Calculated properties

PRbSSe2 (Immm, no. 71) by r²SCAN+rVV10 → electron mass (along a) 0.53 m_e, electron mass (along c) 0.63 m_e, electron mass (along b) 3.5 m_e
AsK2Tl (P21/m, no. 11) by r²SCAN+rVV10 → electron mass (at 12° from a) 0.27 m_e, electron mass (along b) 0.41 m_e, electron mass (at 12° from the normal to the ab plane) 0.68 m_e
cerium(III) vanadate (I41/amd, no. 141) by r²SCAN+U → electron mass (in the ab plane) 1.5 m_e, electron mass (along c) 1.2 m_e
In2STe2 (I41md, no. 109) by r²SCAN+rVV10 → electron mass (in the ab plane) 0.29 m_e, electron mass (along c) 0.35 m_e
Au2F7Na (C2/c, no. 15) by r2SCAN → electron mass (along b) 5.9 m_e, electron mass (at 17° from the normal to the bc plane) 6.1 m_e, electron mass (at 17° from c) 9.2 m_e
LiYHfS4 (Imma) by r2SCAN → electron mass (along a) 0.32 m_e, electron mass (along b) 0.63 m_e, electron mass (along c) 1.2 m_e
Ag3BiF6 (P21/c) by r2SCAN → electron mass (along b) 1.7 m_e, electron mass (at 3° from c) 1.9 m_e, electron mass (at 3° from the normal to the bc plane) 4.3 m_e
Sr4OBr6 (P63mc) by r²SCAN+rVV10 → electron mass (in the ab plane) 0.32 m_e, electron mass (along c) 0.31 m_e